Computed values

Within r²SCAN+rVV10, the (110) surface of Ag2TeS3 (Cmc21) (ending in 2 S over Ag) is found to have a mean of the two principal surface stresses (tension positive) of 0.3 N/m.
Within r²SCAN, the (0 1 0) face of B4 Rh8 Zn5 (Cmmm, no. 65) (outermost layer half a layer of Zn, subsurface 2 Rh) is found to have a mean of the two principal surface stresses (tension positive) of 1.7 N/m.
Within r²SCAN, the (1 0 0) face of La1 Pt2 Sn2 (P2$_{1}$/m, no. 11) (outermost layer Sn, subsurface PtSn) is found to have a mean of the two principal surface stresses (tension positive) of 2.1 N/m.
Within r²SCAN, the (10-10) face of Ga1 Gd1 Zn1 (P6$_{3}$/mmc, no. 194) (outermost layer half a layer of Gd, subsurface ZnGa) is found to have a mean of the two principal surface stresses (tension positive) of 0.7 N/m.
Within r²SCAN, the (1 1 0) face of Rh1 Sr2 (Fm-3m, no. 225) (outermost layer Rh1 Sr2, subsurface Rh1 Sr2) is found to have a mean of the two principal surface stresses (tension positive) of 0.6 N/m.
The (2 0 -1) face of Al2 Ca3 Cu4 (C2/m, no. 12) (outermost layer half a layer of Ca, subsurface Ca and Cu) was studied in r²SCAN, where its mean of the two principal surface stresses (tension positive) equals 0.6 N/m.
The (0 1 0) face of Fe1 Si2 Ti2 (C2/m, no. 12) (outermost layer Fe1 Si2 Ti2, subsurface Fe1 Si2 Ti2) was studied in r²SCAN, where its mean of the two principal surface stresses (tension positive) equals 0.7 N/m.
Within r²SCAN, the (1 1 0) face of Li7 Sn2 (Cmmm, no. 65) (outermost layer half a layer of Li, subsurface 2 Li) is found to have a mean of the two principal surface stresses (tension positive) of 0.8 N/m.
Within r²SCAN+rVV10, the (110) surface of Ba2As (I4/mmm) (ending in half a plane of Ba over BaAs) is found to have a mean of the two principal surface stresses (tension positive) of 0.7 N/m.
The (0001) face of Ag1 F6 Sc1 Zn1 (P-31c, no. 163) (outermost layer half a layer of Ag, subsurface 3 F) was studied in r²SCAN, where its mean of the two principal surface stresses (tension positive) equals -0.5 N/m.
Within r²SCAN, the (10-11) face of AlB2-type YbB$_{2}$ (outermost layer B, subsurface Yb) is found to have a mean of the two principal surface stresses (tension positive) of 1.9 N/m.
Within r²SCAN, the (1 0 0) face of C3 Er2 Mo2 (C2/m, no. 12) (outermost layer half a layer of C, subsurface Er) is found to have a mean of the two principal surface stresses (tension positive) of 0.0 N/m.
The (10-10) face of O1 Ti3 (P-31c, no. 163) (outermost layer Ti$_{4}$O, subsurface Ti$_{4}$O$_{2}$) was studied in r²SCAN, where its mean of the two principal surface stresses (tension positive) equals 2.2 N/m.
The (1 0 0) face of B2 Ce1 Ru1 (Pnma, no. 62) (outermost layer Ru, subsurface 2 B) was studied in r²SCAN, where its mean of the two principal surface stresses (tension positive) equals 1.2 N/m.
Within r²SCAN, the (111) surface of DyMg (Pm-3m) (ending in half a plane of Mg over Dy) is found to have a mean of the two principal surface stresses (tension positive) of 0.7 N/m.
The (010) surface of ScGe (Cmcm) (ending in Sc over Ge) was studied in r²SCAN, where its mean of the two principal surface stresses (tension positive) equals 0.8 N/m.